First-principles data

Task: estimate the HSE06 result for interstitial H at the type-B CoSi₂(111)/Si(111) interface (at a coverage of 1.95 × 10¹⁴ atoms cm⁻²) (remark: a lone dopant may differ; an idealized interface; the same calculation in r2SCAN failed its lab check).
Answer: dopant-induced shift of the electron Schottky barrier 0.23 eV

Q: What does r²SCAN give for Mo in place of Co at the interface of CoSi2(001) on Si(001), with half a plane of Co (0.84×10¹⁴ per cm²) (remark: another sort of site lies lower; an idealized interface; this method failed its lab check)?
A: The dopant-induced shift of the electron Schottky barrier is -0.08 eV.

Task: estimate the r²SCAN result for As in place of Si at the interface of Mo(110) on 4H-SiC(0001) (0.61×10¹⁴ per cm²) (remark: an idealized interface; this method failed its lab check on Si and Ge).
Answer: dopant-induced shift of the electron Schottky barrier -0.04 eV

Q: What does r²SCAN give for Cl interstitial at the NiGe/Ge interface with NiGe(010) ∥ Ge(001) (at a coverage of 1.55 × 10¹⁴ atoms cm⁻²) (remark: another sort of site lies lower; a nearly equal site gives another shift; the Fermi level reaches a band edge; a lone dopant may differ; an idealized interface; this method failed its lab check)?
A: The dopant-induced shift of the electron Schottky barrier is 0.02 eV.

Task: estimate the r²SCAN result for Sb on the shared Ge/Si sublattice at the interface of PtSi(110) with Si₀.₅Ge₀.₅(111) (at a coverage of 1.25 × 10¹⁴ atoms cm⁻²) (remark: the Fermi level reaches a band edge; a lone dopant may differ; an idealized interface; this method failed its lab check).
Answer: dopant-induced shift of the electron Schottky barrier -0.07 eV

Task: estimate the HSE06 result for substitutional Sn on the Ge site at the NiGe(212)/Ge(001) interface (at a coverage of 1.55 × 10¹⁴ atoms cm⁻²) (remark: a coarse k-mesh; an idealized interface; the same calculation in r2SCAN failed its lab check).
Answer: dopant-induced shift of the electron Schottky barrier -0.03 eV

Task: estimate the r²SCAN result for Pt dopant on the interfacial Co site of the CoSi₂(001)/Si₀.₅Ge₀.₅(001) contact (at a coverage of 1.62 × 10¹⁴ atoms cm⁻²) (remark: an idealized interface; this method failed its lab check).
Answer: dopant-induced shift of the electron Schottky barrier -0.12 eV

Task: estimate the r²SCAN result for Te on the shared Ge/Si sublattice at the interface of PtSi(110) with Si₀.₅Ge₀.₅(111) (at a coverage of 1.25 × 10¹⁴ atoms cm⁻²) (remark: a nearly equal site gives another shift; the Fermi level reaches a band edge; a lone dopant may differ; an idealized interface; this method failed its lab check).
Answer: dopant-induced shift of the electron Schottky barrier -0.47 eV

Task: estimate the r²SCAN result for Pt(311) contact on GaN(101̄0) with Ga replaced by Si at the interface (at a coverage of 0.67 × 10¹⁴ atoms cm⁻²) (remark: an idealized interface; this method failed its lab check on Si and Ge).
Answer: dopant-induced shift of the electron Schottky barrier -0.20 eV

Q: What does r²SCAN give for substitutional Si on the Ge site at the NiGe(212)/Ge(001) interface (at a coverage of 1.55 × 10¹⁴ atoms cm⁻²) (remark: the Fermi level reaches a band edge; an idealized interface; this method failed its lab check)?
A: The dopant-induced shift of the electron Schottky barrier is 0.02 eV.

Task: estimate the r²SCAN result for Mg in place of Ga at the interface of TiN(111) on GaN(10-10) (3.03×10¹⁴ per cm²) (remark: a lone dopant may differ; an idealized interface; this method failed its lab check on Si and Ge).
Answer: dopant-induced shift of the electron Schottky barrier 0.84 eV

Task: estimate the HSE06 result for substitutional B on the Si site at the NiSi(100)/Si(111) interface (at a coverage of 1.3 × 10¹⁴ atoms cm⁻²) (remark: a nearly equal site gives another shift; an idealized interface; the same calculation in r2SCAN failed its lab check).
Answer: dopant-induced shift of the electron Schottky barrier 0.08 eV

Task: estimate the HSE06 result for substitutional In on the Ge site at the NiGe(101)/Ge(111) interface (at a coverage of 1.79 × 10¹⁴ atoms cm⁻²) (remark: a coarse k-mesh; an idealized interface; the same calculation in r2SCAN failed its lab check).
Answer: dopant-induced shift of the electron Schottky barrier 0.11 eV

Q: What does r²SCAN give for substitutional B on the Si site at the ZrSi₂(010)/Si(001) interface (at a coverage of 1.69 × 10¹⁴ atoms cm⁻²) (remark: a lone dopant may differ; an idealized interface; this method failed its lab check)?
A: The dopant-induced shift of the electron Schottky barrier is 0.32 eV.

Q: What does r²SCAN give for As-terminated ErAs(001)/GaAs(001) heterointerface with In substituted for Ga (at a coverage of 1.56 × 10¹⁴ atoms cm⁻²) (remark: the Fermi level reaches a band edge; an idealized interface; this method failed its lab check on Si and Ge)?
A: The dopant-induced shift of the electron Schottky barrier is 0.00 eV.

Q: What does r²SCAN give for substitutional B on the Si site at the IrSi(001)/Si(111) interface (at a coverage of 1.3 × 10¹⁴ atoms cm⁻²) (remark: another sort of site lies lower; the Fermi level reaches a band edge; an idealized interface; this method failed its lab check)?
A: The dopant-induced shift of the electron Schottky barrier is 0.17 eV.